Q: What does PET-OMat-S (machine-learned potential) give for MgCd3S4 [C2/m]?
A: The wavenumber of the lowest-lying optical phonon at the Brillouin zone centre (negative if imaginary) is 67.29 1/cm.

Q: What does MACE-MPA-0+D3(BJ) (machine-learned potential) give for Nd2W2O9 [P-1]?
A: The wavenumber of the lowest-lying optical phonon at the Brillouin zone centre (negative if imaginary) is 67.34 1/cm.

Task: estimate the PBE0-1/3+SOC result for Li3H2F [Immm].
Answer: wavenumber of the lowest-lying optical phonon at the Brillouin zone centre (negative if imaginary) 275.1 1/cm

Task: estimate the DFT (PBEsol) result for Si3Ge4 [R-3m].
Answer: wavenumber of the lowest-lying optical phonon at the Brillouin zone centre (negative if imaginary) 43.09 1/cm, direction-averaged lattice contribution to the thermal conductivity at 300 K 46.45 W/(m K), lattice thermal conductivity perpendicular to the c axis at 300 K 52.59 W/(m K), c-axis component of the lattice thermal conductivity tensor at 300 K 34.15 W/(m K) and average lattice thermal conductivity of the isotopically pure crystal at 300 K 53.01 W/(m K)

Task: estimate the DFT (r2SCAN) result for Sr2AlO3H [I4mm] (under an applied pressure of 6 GPa).
Answer: wavenumber of the lowest-lying optical phonon at the Brillouin zone centre (negative if imaginary) 142.3 1/cm, mean high-frequency relative permittivity 3.575, mean long-wavelength refractive index 1.891 and refractive index difference ne − no 0.029

Q: What does DFT (PBEsol) give for MgSe2 [Pnnm]?
A: The wavenumber of the lowest-lying optical phonon at the Brillouin zone centre (negative if imaginary) is 43.45 1/cm, the direction-averaged lattice contribution to the thermal conductivity at 300 K is 4.897 W/(m K) and the average lattice thermal conductivity of the isotopically pure crystal at 300 K is 5.053 W/(m K).

Q: What does WC give for Mg2PdO4 [Cmmm]?
A: The wavenumber of the lowest-lying optical phonon at the Brillouin zone centre (negative if imaginary) is 163.7 1/cm.

Task: estimate the DFT (PBEsol) result for YPb2BiO6 [C2/m].
Answer: wavenumber of the lowest-lying optical phonon at the Brillouin zone centre (negative if imaginary) -41.59 1/cm, mean high-frequency relative permittivity 6.385 and mean long-wavelength refractive index 2.527

Q: What does PET-OMat-S (machine-learned potential) give for Ta2V3N5 [P-6m2]?
A: The wavenumber of the lowest-lying optical phonon at the Brillouin zone centre (negative if imaginary) is 84.92 1/cm.

Q: What does DFT (PBEsol) give for BaScAgS2Se [Cmcm] (at 1 GPa)?
A: The wavenumber of the lowest-lying optical phonon at the Brillouin zone centre (negative if imaginary) is 41.70 1/cm.

Task: estimate the PET-MAD-S 1.6 (machine-learned potential) result for SrPtO3 [P63mc].
Answer: wavenumber of the lowest-lying optical phonon at the Brillouin zone centre (negative if imaginary) -97.65 1/cm

Q: What does DFT (PBEsol) give for Al5N2As3 [R3m] (at 3 GPa)?
A: The wavenumber of the lowest-lying optical phonon at the Brillouin zone centre (negative if imaginary) is 39.04 1/cm.

Task: estimate the PET-OMat-S (machine-learned potential) result for Cd2Hg2SSe2Te [Amm2].
Answer: wavenumber of the lowest-lying optical phonon at the Brillouin zone centre (negative if imaginary) 17.17 1/cm

Task: estimate the DFT (r2SCAN) result for CuIn2AsSe2 [I-4m2] (biaxially strained by +3% in the (001) plane, cell otherwise fixed).
Answer: wavenumber of the lowest-lying optical phonon at the Brillouin zone centre (negative if imaginary) 49.53 1/cm

Task: estimate the HSEsol result for CaYCu2Ge2 [P-3m1].
Answer: wavenumber of the lowest-lying optical phonon at the Brillouin zone centre (negative if imaginary) 44.59 1/cm

Q: What does MACE-MPA-0 (machine-learned potential) give for beta-CoGa (+1% biaxial strain parallel to (111))?
A: The wavenumber of the lowest-lying optical phonon at the Brillouin zone centre (negative if imaginary) is 192.5 1/cm.

Q: What does DFT (r2SCAN) give for CsMgAuSe2 [Cmme]?
A: The wavenumber of the lowest-lying optical phonon at the Brillouin zone centre (negative if imaginary) is 32.76 1/cm, the mean high-frequency relative permittivity is 4.658 and the mean long-wavelength refractive index is 2.158.

Task: estimate the PBEsol+D3(BJ) result for HSbS2 [C2/m].
Answer: wavenumber of the lowest-lying optical phonon at the Brillouin zone centre (negative if imaginary) 59.45 1/cm

Q: What does DFT (PBEsol) give for Zr6Si2Al [P-62m]?
A: The wavenumber of the lowest-lying optical phonon at the Brillouin zone centre (negative if imaginary) is 102.8 1/cm, the ab-plane electron-phonon resistivity at 300 K is 176.4 micro-ohm cm, the ρph(300 K) along c is 60.10 micro-ohm cm, the electron-phonon coupling strength λ is 0.920 and the electron mean free path at 300 K is 1.684 nm.

Task: estimate the DFT (PBEsol) result for Cr2MoVN4 [P3m1] (+1.6% biaxial strain in the (0001) plane).
Answer: wavenumber of the lowest-lying optical phonon at the Brillouin zone centre (negative if imaginary) 158.3 1/cm

Task: estimate the DFT (PBEsol) result for YSc2AlN4 [R-3m] (at 6 GPa).
Answer: wavenumber of the lowest-lying optical phonon at the Brillouin zone centre (negative if imaginary) 146.1 1/cm

Q: What does hybrid DFT (HSE06) give for FeAu2Rh [I-4m2] (under an applied pressure of 4 GPa)?
A: The wavenumber of the lowest-lying optical phonon at the Brillouin zone centre (negative if imaginary) is 115.2 1/cm.

Q: What does HISS give for SrYB2O6 [R-3]?
A: The wavenumber of the lowest-lying optical phonon at the Brillouin zone centre (negative if imaginary) is 66.31 1/cm.

Q: What does DFT (r2SCAN) give for Eu2BiSb2 [Immm]?
A: The wavenumber of the lowest-lying optical phonon at the Brillouin zone centre (negative if imaginary) is 47.57 1/cm.

Q: What does DFT (r2SCAN) give for V3Cr2W7 [Immm]?
A: The wavenumber of the lowest-lying optical phonon at the Brillouin zone centre (negative if imaginary) is 123.8 1/cm.

Q: What does hybrid DFT (HSE06) give for WZrSi2 [Imm2]?
A: The wavenumber of the lowest-lying optical phonon at the Brillouin zone centre (negative if imaginary) is -27.19 1/cm.

Q: What does DFT (PBEsol) give for MgIn2SnN4 [I-42m] (in the MgGa2SnN4 lattice)?
A: The wavenumber of the lowest-lying optical phonon at the Brillouin zone centre (negative if imaginary) is 119.0 1/cm.

Q: What does DFT (r2SCAN) give for TlPN2 [Fd-3m]?
A: The wavenumber of the lowest-lying optical phonon at the Brillouin zone centre (negative if imaginary) is -180.7 1/cm.

Q: What does PET-MAD-S 1.6 (machine-learned potential) give for Ti6PdIn [Pm-3]?
A: The wavenumber of the lowest-lying optical phonon at the Brillouin zone centre (negative if imaginary) is 122.5 1/cm.

Task: estimate the hybrid DFT (HSE06) result for Sr2CuAl [R3m].
Answer: wavenumber of the lowest-lying optical phonon at the Brillouin zone centre (negative if imaginary) 62.13 1/cm

Q: What does LDA+U give for Cs3VO4 [I-42m]?
A: The wavenumber of the lowest-lying optical phonon at the Brillouin zone centre (negative if imaginary) is -27.96 1/cm, the mean high-frequency relative permittivity is 3.193, the mean long-wavelength refractive index is 1.787 and the refractive index difference ne − no is 0.003.

Task: estimate the DFT (PBEsol) result for YNi6P4 [P-6m2].
Answer: wavenumber of the lowest-lying optical phonon at the Brillouin zone centre (negative if imaginary) 105.8 1/cm, ab-plane electron-phonon resistivity at 300 K 37.57 micro-ohm cm, ρph(300 K) along c 20.59 micro-ohm cm, electron-phonon coupling strength λ 0.271 and electron mean free path at 300 K 6.216 nm